First-principles data

| Formula | Symmetry | System | Functional | Remark | Result | measured |
|---|---|---|---|---|---|---|
| vanadium(V) oxide | I4/mmm, #139 | at the lattice parameters of Ta2O5 | r2SCAN | - | average DOS within approximately ±0.2 eV of the Fermi level 0.359 states/eV per atom | - |
| NaY2ScS4 | C2/m | +3% uniaxial strain along [010], other dimensions held | r2SCAN | doubtful: the average over energy may be far from the value at the Fermi level itself, and can even change the other way | average DOS within approximately ±0.2 eV of the Fermi level 0.353 states/eV per atom | - |
| Ca2LaCP | P4mm, #99 | - | PBEsol | - | average DOS within approximately ±0.2 eV of the Fermi level 0.113 states/eV per atom | - |
| silicon carbide | Cm, #8 | - | r2SCAN | - | average DOS within approximately ±0.2 eV of the Fermi level 0.155 states/eV per atom | - |
| HfMoS4 | Pm | -1% biaxial strain in the (001) plane | PBE+D3(BJ) | - | average DOS within approximately ±0.2 eV of the Fermi level 0.531 states/eV per atom; E_strained − E_unstrained 2.787 meV per atom; average in-plane stress (σxx + σyy)/2 (tensile > 0) -2.266 GPa | - |
| Cu3Bi2 | P-3m1, #164 | - | PW91 | - | average DOS within approximately ±0.2 eV of the Fermi level 0.410 states/eV per atom | - |
| Ti3Co5 | Im-3m | - | PBEsol | - | average DOS within approximately ±0.2 eV of the Fermi level 1.480 states/eV per atom; spin polarisation near the Fermi level -57.67 %; maximum site-projected spin moment 0.929 μ_B | - |
| elemental silver | - | - | r2SCAN | - | average DOS within approximately ±0.2 eV of the Fermi level 0.258 states/eV per atom; average electron speed at the Fermi level 14.68 10⁵ m/s; G_VRH 29.83 GPa; polycrystalline Young's modulus (Hill) 81.72 GPa; elastic stiffness constant C11 125.7 GPa; elastic stiffness constant C12 94.10 GPa | shear modulus = 27 GPa (approximate), Young's modulus = 79 GPa (polycrystal, 291 K, worked, static or longitudinal vibrations), C11 = 123 GPa, C12 = 94 GPa (fcc, single crystal, 300 K) |
| tungsten carbide | R3m, #160 | -3.6% (0001) biaxial strain | rev-vdW-DF2 | - | average DOS within approximately ±0.2 eV of the Fermi level 0.362 states/eV per atom; average electron speed at the Fermi level 4.502 10⁵ m/s; E_strained − E_unstrained 64.65 meV per atom; average in-plane stress (σxx + σyy)/2 (tensile > 0) -29.38 GPa | - |
| TaNb2VC3 | R3m, #160 | - | r2SCAN+SOC | - | average DOS within approximately ±0.2 eV of the Fermi level 0.434 states/eV per atom | - |
| Nb2W3 | Fmmm | - | PBEsol | - | average DOS within approximately ±0.2 eV of the Fermi level 0.501 states/eV per atom | - |
| ZrTa2 | I4/mmm | +3% uniaxial strain along [001] | LDA | - | average DOS within approximately ±0.2 eV of the Fermi level 1.308 states/eV per atom; E_strained − E_unstrained 6.505 meV per atom; axial stress under uniaxial loading (tensile positive) 3.978 GPa | - |
| hcp platinum | P6_3/mmc, #194 | - | r2SCAN | - | average DOS within approximately ±0.2 eV of the Fermi level 1.777 states/eV per atom; average electron speed at the Fermi level 3.922 10⁵ m/s | - |
| NbMoN2 | P-6m2, #187 | at the lattice parameters of WMoN2 | optB88-vdW | - | average DOS within approximately ±0.2 eV of the Fermi level 0.387 states/eV per atom | - |
| NbMo | Cmmm, #65 | - | PBEsol | - | average DOS within approximately ±0.2 eV of the Fermi level 0.630 states/eV per atom; average electron speed at the Fermi level 7.468 10⁵ m/s | - |
| CaZrCd4Sb4 | P2/m | -1.5% biaxial strain in the (001) plane, other dimensions held | PBE | doubtful | average DOS within approximately ±0.2 eV of the Fermi level 0.333 states/eV per atom | - |
| Ti3Mn | Pm-3m, #221 | - | r2SCAN | doubtful | average DOS within approximately ±0.2 eV of the Fermi level 0.958 states/eV per atom; average electron speed at the Fermi level 2.823 10⁵ m/s; spin polarisation near the Fermi level -22.09 %; maximum site-projected spin moment 3.747 μ_B | - |
| PtIr3GeSi3 | Pm, #6 | - | LDA | - | average DOS within approximately ±0.2 eV of the Fermi level 0.242 states/eV per atom | - |
| PtPb3Se3Te | P4/mmm | - | PW91 | - | average DOS within approximately ±0.2 eV of the Fermi level 0.369 states/eV per atom | - |
| B27 titanium monosilicide | - | +3% [010] uniaxial strain | PBEsol | - | average DOS within approximately ±0.2 eV of the Fermi level 0.296 states/eV per atom; E_strained − E_unstrained 8.525 meV per atom; axial stress under uniaxial loading (tensile positive) 6.229 GPa | - |
| TiSTe | - | nanosheet, in-plane strain: -1%, biaxial | RPBE | doubtful | average DOS within approximately ±0.2 eV of the Fermi level 0.412 states/eV per atom | - |
| TaNbVN3 | P3m1, #156 | +3.6% (0001) biaxial strain | PW91 | doubtful | average DOS within approximately ±0.2 eV of the Fermi level 0.173 states/eV per atom | - |
| Ni7Pd | Fm-3m, #225 | - | r2SCAN | - | average DOS within approximately ±0.2 eV of the Fermi level 1.191 states/eV per atom; spin polarisation near the Fermi level -78.02 %; G_VRH 97.29 GPa; polycrystalline Young's modulus (Hill) 250.8 GPa; elastic stiffness constant C11 283.8 GPa; elastic stiffness constant C12 155.5 GPa | - |
| Fe5Cu4Pt | P4/mmm, #123 | - | optB88-vdW | - | average DOS within approximately ±0.2 eV of the Fermi level 0.770 states/eV per atom; spin polarisation near the Fermi level -59.57 %; maximum site-projected spin moment 2.587 μ_B | - |